Computed values

Crystal, Space group, System, Method, Result
ordered Mo0.5W0.5N, "P3m1, trigonal", -, DFT (PBEsol), a-axis lattice constant 2.836 angstrom; unit-cell parameter c 11.41 angstrom
CdZnTe2, P3m1, -, DFT (PBE), a-axis lattice constant 4.496 angstrom; unit-cell parameter c 7.434 angstrom
ZnSiN2, R3m, -, DFT-LDA, a-axis lattice constant 3.039 angstrom; unit-cell parameter c 15.34 angstrom; calculated density 4.933 g/cm3; mean distance to the closest neighbouring atom 1.769 angstrom; min. internuclear distance 1.647 angstrom
4H hexagonal Ag, -, "Pb_Ag center (site 2 of 2), sublattice concentration 1/36", DFT (PBEsol), a-axis lattice constant 2.882 angstrom; unit-cell parameter c 9.422 angstrom; average of the 12 shortest interatomic distances from the doping site 2.938 angstrom; relative change in mean atomic volume 1.398 %
Nb2TiMoN4 (niobium titanium molybdenum nitride), "P-3m1, trigonal", "W_Ti center, sublattice concentration 1/4", DFT (PBE), a-axis lattice constant 2.903 angstrom; unit-cell parameter c 11.45 angstrom; average of the 6 shortest interatomic distances from the doping site 2.160 angstrom; relative change in mean atomic volume 0.053 %
Ta2NbSi6 (tantalum niobium silicide), "C222, orthorhombic", -, DFT (PBE), a-axis lattice constant 4.807 angstrom; lattice parameter b 8.327 angstrom; unit-cell parameter c 6.602 angstrom
Mo4S7Se, P3m1, -, PBE+D3(BJ), a-axis lattice constant 3.163 angstrom; unit-cell parameter c 24.30 angstrom
CoCuSi4, R-3m, "Fe substituting for Co, 1 in 4", DFT (PBEsol), a-axis lattice constant 3.848 angstrom; unit-cell parameter c 18.84 angstrom; average of the 8 shortest interatomic distances from the doping site 2.301 angstrom; relative change in mean atomic volume -0.213 %